Computed values

r2SCAN+D3(BJ)-ATM predicts that GaVO4 [C2/m] (remark: doubtful) has an electron band mass of 1.90 m₀.
rVV10 predicts that a N-for-S substitution (N_S) (site 1 of 6) in HfZrTiS6 [#156] (1 in every 24 substituted) (remark: doubtful) has a calculated width of the largest electronic gap close to EF of 0.227 eV.
HSE06 predicts that S substituting for I in a sheet of SrHI (1 in 8) (remark: doubtful) has an electron affinity (EA) of 5.58 eV.
SOGGA gives a Bi-for-Te substitution (Bi_Te) (next to 3 Cd and 1 Zn) in ordered Cd0.2Zn0.8Se0.4Te0.6 [#8] (1 in every 9 substituted) (remark: doubtful: the moment doesn't fit the electron count, so bands are partly filled on this k-mesh) a total spin magnetic moment of the cell of 0.598 μ_B and a maximum site-projected spin moment of 0.133 μ_B.
PBEsol gives a neutral Pd antisite on the Ni site (Pd_Ni) in ScPdNi4 [#216] (vs. pure elements, 24 atoms/cell) an E_f of 0.12 eV.
PBEsol gives a Zn-for-Hg substitution (Zn_Hg) (site 3 of 3) in Hg3SSe2 [#9] (1 in every 18 substituted) a substitution energy of -0.90 eV.
PET-OMAD-S (machine-learned potential) predicts that Hf2CSe [R3m] has a softest optical mode frequency at q = 0 (negative if unstable) of 129.3 cm⁻¹.
r2SCAN gives a neutral vacancy on the S sublattice (V_S) in a sheet of GeS (cell size N_atoms = 32) a calculated width of the largest electronic gap close to EF of 1.485 eV and a calculated E_LUMO − E_HOMO of 1.485 eV.